- N₂H₄* → 2 NH₂* step on Mo(110) bearing an adlayer of 1.7 C₆H₆/nm², in-plane cell area 1.75 nm²: harmonic transition-state theory on rev-vdW-DF2 (remark: this method missed its lab check on clean surfaces' barriers) base-10 logarithm of the forward reaction rate constant in s⁻¹ at 200 °C 11.7, base-10 logarithm of the forward reaction rate constant in s⁻¹ at 300 °C 12.0, base-10 logarithm of the forward reaction rate constant in s⁻¹ at 400 °C 12.2, 300 °C reverse rate constant per site at unit coverages, log10(k/s⁻¹) -13.5
- reaction Ru(CH2CHCH2)2(cod)* → Ru(CH2CHCH2)(CH2CHCH)(cod)* + H* on Ru(0001) precovered with 7.5 O per nm², 1.59 nm² cell, cod: 1,5-cyclooctadiene: harmonic transition-state theory on RPBE//rev-vdW-DF2 (remark: may be too fast, as any rise to the separated fragments isn't counted; the reactant is unbound in this method, so this means little) base-10 logarithm of the forward reaction rate constant in s⁻¹ at 200 °C 5.7, base-10 logarithm of the forward reaction rate constant in s⁻¹ at 300 °C 6.9, base-10 logarithm of the forward reaction rate constant in s⁻¹ at 400 °C 7.8
- reaction Rh(C2H4)2(acac)* → Rh(CH3C(O)CHC(CH2)O)(C2H4)2* + H* on Rh(111) precovered with 5.1 C2H5 per nm², 1.57 nm² cell, acac: acetylacetonate: harmonic transition-state theory on rev-vdW-DF2 (remark: this method missed its lab check on clean surfaces' barriers; the barrier may be too high, as the path starts above the reactants' lowest state; may be too fast, as any rise to the separated fragments isn't counted) base-10 logarithm of the forward reaction rate constant in s⁻¹ at 200 °C -2.0, base-10 logarithm of the forward reaction rate constant in s⁻¹ at 300 °C 0.4, base-10 logarithm of the forward reaction rate constant in s⁻¹ at 400 °C 2.1, log10(reaction probability per collision from the gas) at 300 °C, site blocking by the layer ignored -11.8
- reaction Ir(EtCp)(cod)* + O* → Ir(cyclo[CH2CH2CHCHCH2CHCHCH])(EtCp)* + OH* on Ir(100), cod: 1,5-cyclooctadiene: harmonic transition-state theory on optB88-vdW//rev-vdW-DF2 (remark: the same calculation in rev-vdW-DF2 missed its lab check on barriers) log10 of the forward reaction rate per site in s⁻¹ at unit coverages and 200 °C 2.9, log10 of the forward reaction rate per site in s⁻¹ at unit coverages and 300 °C 4.6, log10 of the forward reaction rate per site in s⁻¹ at unit coverages and 400 °C 5.9
- the reaction HCl* → Cl* + H* on Al/Cu-terminated θ-CuAl2(101): harmonic transition-state theory on optB88-vdW//rev-vdW-DF2 (remark: the same calculation in rev-vdW-DF2 missed its lab check on barriers) base-10 logarithm of the forward reaction rate constant in s⁻¹ at 200 °C 11.5, base-10 logarithm of the forward reaction rate constant in s⁻¹ at 300 °C 11.6, base-10 logarithm of the forward reaction rate constant in s⁻¹ at 400 °C 11.6, 300 °C reverse rate constant per site at unit coverages, log10(k/s⁻¹) -0.9, log10 of the reaction probability per incident gas molecule at 300 °C -0.3
- cleavage of chlorine from surface-bound AlH(CH₃)₂Cl, with AlH(CH₃)₂ and Cl both staying adsorbed, on NiAl(100) terminated by aluminum: harmonic transition-state theory on RPBE//rev-vdW-DF2 (remark: a bond is so stretched that an adsorbate may be little more than its pieces) base-10 logarithm of the forward reaction rate constant in s⁻¹ at 200 °C 9.5, base-10 logarithm of the forward reaction rate constant in s⁻¹ at 300 °C 10.0, base-10 logarithm of the forward reaction rate constant in s⁻¹ at 400 °C 10.3
- the reaction Ru(CO)5* → Ru(CO)4* + CO* on Al-terminated RuAl(100) precovered with 6.2 CO per nm², 1.61 nm² cell: harmonic transition-state theory on r2SCAN+rVV10//rev-vdW-DF2 (remark: the same calculation in rev-vdW-DF2 missed its lab check on clean surfaces' barriers; may be too fast, as any rise to the separated fragments isn't counted) base-10 logarithm of the forward reaction rate constant in s⁻¹ at 200 °C 9.4, base-10 logarithm of the forward reaction rate constant in s⁻¹ at 300 °C 10.4, base-10 logarithm of the forward reaction rate constant in s⁻¹ at 400 °C 11.0
- the reaction CHCHCHCHCH* → CHCHCHCH* + CH* on Al-terminated Ni2Al3(10-11): harmonic transition-state theory on rev-vdW-DF2 (remark: this method missed its lab check on barriers) base-10 logarithm of the forward reaction rate constant in s⁻¹ at 200 °C 4.1, base-10 logarithm of the forward reaction rate constant in s⁻¹ at 300 °C 5.8, base-10 logarithm of the forward reaction rate constant in s⁻¹ at 400 °C 6.9, 300 °C reverse rate constant per site at unit coverages, log10(k/s⁻¹) -0.2
- SiI₂CH₃(ads) → CH₃(ads) + SiI₂(ads) on ScSi(010) (Sc/Si termination, cell axes c < a < b): harmonic transition-state theory on r2SCAN+rVV10//rev-vdW-DF2 (remark: the same calculation in rev-vdW-DF2 missed its lab check on barriers; only an estimate, as no saddle converged; a reactant or product has no intact minimum; further bonds break past the saddle) base-10 logarithm of the forward reaction rate constant in s⁻¹ at 200 °C 8.5, base-10 logarithm of the forward reaction rate constant in s⁻¹ at 300 °C 9.3, base-10 logarithm of the forward reaction rate constant in s⁻¹ at 400 °C 9.8